A Zn atom (bonded to 5 O; 2.13 Å from the defect) at an O vacancy holding one H (charge -1; as H on metal; the missing O was bonded to 2 In, 1 Ga and 1 Zn; nearest metals In at 2.1 Å, Zn at 2.1 Å, Ga at 2.3 Å, In at 2.9 Å and Ga at 3.4 Å) in In-Ga-Zn oxide (amorphous, 2:3:1 metal atomic ratio) was studied in r2SCAN meta-GGA (remark: not checked against measurements; a learned potential made the glass; it may ionize in a larger cell; metals trap two of the electrons, and in HSE06 such forms are almost never as stable as charge +1; without the cell's charged background, about 0.2 eV higher per unit of positive charge; with the core hole its sign may differ), where its initial-state chemical shift of the Zn 1s binding energy from its mean in the defect-free film equals -0.56 eV and its initial-state ΔBE(Zn 1s) vs. the same atom without the defect equals -0.12 eV.
An In atom (bonded to 7 O; 3.88 Å from the defect) at an O vacancy holding one H (charge +1; as H on metal; the missing O was bonded to 1 In, 2 Ga and 1 Zn; nearest metals Ga at 1.8 Å, In at 2.0 Å, Ga at 2.6 Å, Zn at 3.1 Å and Ga at 3.2 Å) in amorphous In-Ga-Zn oxide (In:Ga:Zn = 3:2:1) was studied in HSE06 on r²SCAN geometries (remark: such values missed their lab check, which had only other elements; a learned potential made the glass; the sign means little, as η is near 1), where its C_Q (e²qQ/h) of ¹¹⁵In equals -275 MHz.
a Si vacancy near the interface of nitrided SiO2 on Si0.75Ge0.25(110) strained to Si (2.7 angstroms inside the Si0.75Ge0.25 from interface 1, at a site with 2 Ge and 2 Si bonds) was studied in HISS (remark: one site in one model; a nearby site is lower; a lower state of another sort isn't counted; the defect moves or rebonds away from this site; includes a wider rearrangement of the stack; its rebonding leaves an atom further out short of a bond; not converged with the cell's size; the same calculation in HSE06 missed its lab check), where its thermodynamic charge transition level ε(+1/0) referenced to the Si0.75Ge0.25 valence band maximum equals 0.39 eV.
Within r2SCAN meta-GGA, vacancy-mediated migration of silver in cubic zirconium carbide (space group Fm-3m, #225) (substitutional on the Zr site, paired with V_Zr) (remark: not checked against measurements; a lower resting form isn't counted; an upper bound; a lower path may be missing; activation energies built on it missed their lab check) is found to have a migration energy for three-dimensional diffusion of 4.20 eV and a highest transition-state energy among the impurity hops, referenced to the ground-state impurity–vacancy complex of 3.32 eV.
Within RPBE//rev-vdW-DF2, the reaction CH3OH* → CH3* + OH* on Mo(110) precovered with 7.1 CO per nm² (1.12 nm² cell) (remark: not checked against measurements) is found to have an energy of reaction with all species adsorbed separately of -1.22 eV.
Within r²SCAN+rVV10, the reaction Ga-O + NH3 → Ga-NH2 + H-O of one molecule with one Ga-O bond in Ga2O3 with an amorphous structure (attack on the Ga of one GaO4 unit, at a 1.79 Å bond selected for a low-lying TS and product, leaving O shared by 2 Ga at an angle of 103°) (remark: a learned potential made the glass; other bonds change too; rough, as the saddle's unstable mode wasn't resolved; the attacked bond doesn't fully break; includes a lasting rearrangement of the glass) is found to have a ΔZPE‡ relative to the separated gas molecule and glass host of 0.05 eV.
Interstitial zinc diffusion in hexagonal zirconium (space group P6_3/mmc, #194) was studied in optB86b-vdW on r²SCAN geometries (remark: not checked against measurements; a lower path may be missing; activation energies built on it missed their lab check), where its migration energy for three-dimensional diffusion equals 0.23 eV.
Within r²SCAN on HSE06 geometries, a sulfur–silicon defect pair (S(N)–Si(Al)) in wurtzite aluminum nitride (charge +1, spin 1/2, about Cs symmetry, nucleus: Al with 4 N at 1.89 to 1.93 Å, 3.28 Å from the atom with the most spin) (remark: the isotropic part lacks core polarization) is found to have an isotropic ²⁷Al HFCC of 57.0 MHz and a ²⁷Al dipolar hyperfine coupling b (A∥ = a_iso + 2b) of 2.62 MHz.
Within DD-RSH-CAM, a beryllium-for-zinc substitution in orthorhombic ordered Mg0.5Zn0.5O (space group Pmc2_1, #26) (alloy with ordered site occupancies) is found to have a maximum stable charge state of 2 e and a lowest value of q among the stable charge states of 0.00 e.
the reaction SiI3OCH(CH3)2* → SiI2OCH(CH3)2* + I* on Si/Ti-terminated C54-TiSi2(131) (axes a < b < c) was studied in rev-vdW-DF2 (remark: this method missed its lab check; an adsorbate has partly split; it probably has a faster way to split), where its intrinsic activation energy of the surface step, from the adsorbed reactant equals 0.02 eV.
Within CCSD(T)//ωB97X-D3(BJ), the gas-phase dissociation ZrCl2(NEtMe) → ZrCl2 + NEtMe (remark: not checked against measurements) is found to have a bond dissociation energy at 0 K of 4.26 eV.
A surface Al atom (bonded to 8 Al, and to W of the adsorbate; 0.2 Å below the adsorbate-free surface's top heavy atom) beside the adsorbed product of the step WF6 → WF5* + F* on uncovered (111) face of aluminum (θ = 0.91 nm⁻²) was studied in r²SCAN ΔSCF on r²SCAN+rVV10 geometries (remark: its lab check passed, but had no case like this; the product may have lower forms), where its BE(Al 2p3/2) relative to the Fermi edge with single-line experimental calibration equals 72.16 eV, its Al 2p3/2 binding energy shift relative to the substrate peak equals -0.49 eV, its Al 2p3/2 XPS shift due to initial-state effects, measured from the substrate's own peak equals -0.55 eV and its core-hole screening contribution to the Al 2p3/2 BE shift relative to the substrate signal equals 0.06 eV.
Hf on Si's site next to O on N's site in beta-Si3N4 (space group P63/m) (charge 0, spin 1/2, on the N site with 3 Si at a mean 1.73 Å, about Cs symmetry, nucleus: Si with 4 N at 1.66 to 1.76 Å, 3.05 Å from the atom with the most spin, mean of 2 alike) was studied in r²SCAN on HSE06 geometries (remark: this charge is never the stable one), where its Voronoi atomic spin population ρ equals 0.015 electrons.
Nb diffusing along the (11-22)[1-100] STGB of hcp Ru was studied in DFT (PBEsol) (remark: the same calculation in r2SCAN missed its lab check), where its [1-100] diffusion activation energy, migration plus any defect formation equals 4.47 eV, its [11-2-3] diffusion activation energy, migration plus any defect formation equals 3.87 eV, its change in diffusion activation energy from bulk to boundary (direction of lowest activation energy) equals -1.47 eV and its minimum Qgb plus segregation energy, relative to lattice diffusion equals -1.83 eV.
Within HSE06 hybrid DFT, an osmium-for-hafnium substitution in monoclinic hafnium oxide (charge +1, spin 3/2, about C1 symmetry, nucleus: O with 3 Hf at 2.06 to 2.13 Å, 2.77 Å from the atom with the most spin) is found to have a ¹⁷O isotropic hyperfine coupling constant of -4.38 MHz, a ¹⁷O anisotropic hfi parameter (A∥ − a)/2 of -1.97 MHz, an electric quadrupole interaction constant eQV_zz/h of O-17 of 1.77 MHz, an electric field gradient asymmetry parameter of 0.34, a Voronoi atomic spin population ρ of 0.034 electrons and an atomic s spin population ρs (PAW sphere) of 0.002 electrons.
Within r2SCAN meta-GGA, interstitial Ga in zinc-blende GaP (space group F-43m) (net spin 0 μB at charge +1 and 1 μB at charge 0) (remark: one charge is never the lowest (negative U); such energies were too low in their lab check) is found to have a vertical photoionisation energy for electron release from charge state 0 of 1.08 eV and an Eem for hole capture at q = 0 (vertical, if radiative) of 0.77 eV.